DFT results

Formula, Method, Remark, Thermochemical threshold energy at 0 K [eV]
the gas-phase dissociative electron attachment e⁻ + GeH3(NCO) → GeH3⁻ + NCO, B2GP-PLYP-D3(BJ)//ωB97X-D3(BJ), not checked against measurements, 2.79
reaction WO2(OH)(g) + e⁻ → WO(OH)⁺(g) + O⁻(g) + e⁻, B2GP-PLYP-D3(BJ)//ωB97X-D3(BJ), not checked against measurements, 13.97
the gas-phase dissociative ionization e⁻ + GeBr2I2 → GeBr2I⁺ + I + 2 e⁻, r²SCAN-D4//ωB97X-D3(BJ), not checked against measurements, 10.26
gas-phase dissociative electron attachment e⁻ + Hf(NMe2)2(OEt) → Hf(NMe2)2⁻ + OEt, r²SCAN-D4//ωB97X-D3(BJ), not checked against measurements; a structure keeps a stray imaginary mode, 4.87